At the r2SCAN's harmonic phonons, and in part a learned potential's expansion of a structure that it relaxed and DFT didn't level, orthorhombic MgGeN2 shows a zero-point correction to Eg calculated with r2SCAN phonons of -349 meV, a zero-point plus thermal band-gap renormalisation at 300 K (r²SCAN phonons) of -436 meV and a slope of Eg(T) near 300 K with phonons from r2SCAN of -0.567 meV/K.
According to r²SCAN, Zn2PbGeAs4 (space group I-4) has a net spin moment of 0.0 μB per atom.
At the HSE06 with spin-orbit coupling level, rocksaline MgMoN2 (plane: (1 1 0), donors: 5, acceptors: 5, bias: 0.3) shows a theoretical smallest vertical gap relative to the band gap Eg of 1.09 eV and an electron density-of-states effective mass on the n side of 2.65 mₑ.
At the HSE06 level, Al2TeS2 (space group Cc) shows a volume of 25 Å³/atom.
At the HSE06, on the structure from r2SCAN, of the electrons alone, at long wavelengths level, ZnMnSi2O6 (space group C2/c) shows a birefringence Δn of 0.030 and a refractive index (RI) of 1.742.
At the r²SCAN level, ordered Ta0.5Nb0.5 (space group Pm-3m) shows a theoretical density of 12.61 g/cm³, an energy above the convex hull of competing phases of 11 meV per atom, a cohesive energy per atom of 7.15 eV/atom and a density of states at the Fermi energy of 1.32 per eV per atom.
According to r2SCAN0, CdAl4O7 (space group C2/c) has an E_f of -3.0 eV/atom.
At the r²SCAN level, SrGd2O4 (space group Pnma) shows a Λ50 at 300 K (phonon BTE, r2SCAN) of 17.4 nm and a four-phonon contribution to the total scattering rate of heat-carrying phonons at 300 K (BTE, r2SCAN) of 14.3 %.
According to HSE06, Cu2Mn3TiS8 (space group R-3m) has a theoretical bandgap energy of 0.0 eV.
According to r²SCAN, Ti2Nb3Mo4 (space group I4/mmm) has a theoretical bandgap energy of 0.0 eV.
At the r²SCAN level, ZrTi2(21-31) surface (space group P6/mmm) shows a surface energy per unit area of 2.0 J m-2.
According to r2SCAN, from the elastic constants, Hf(CN2)2 (space group Pbcn) has a longitudinal elastic wave velocity of the polycrystalline aggregate of 4.70 km/s, a transverse elastic wave velocity vt of the polycrystalline material of 2.29 km/s and a Debye temperature (TD) derived from the elastic tensor of 281 K.
According to HSE06, Sc3InN2 (space group P63/mmc) has a theoretical density of 5.10 g/cm³ and an energy above the convex hull of competing phases of 1 meV per atom.
At the r²SCAN level, LaYAl4(211) surface (space group F-43m) shows a surface energy per unit area of 1.3 J m-2.
According to r²SCAN, Ti6SnSb (space group Pm-3) has a G-modulus of 61 GPa and a Young's modulus of elasticity of 155 GPa.
At the r²SCAN level, ordered Mg0.5Cd0.5Se(113) surface (space group P-4m2) shows a surface energy per unit area of 0.6 J m-2.